scandium antimonide (P63/mmc)
functional: HSE06 hybrid DFT
calculated energy gap: 0.00 eV